Simulation summary

Task: estimate the LAK result for CrZnAl₂ (I4̄m2) (constrained to the WZnAl₂ lattice).
Answer: net spin moment 0.6 μB/atom